{"formula": "Si2Se3S", "sg": "Cm", "xc": "r²SCAN+rVV10", "volume per atom [Å³/atom]": 27}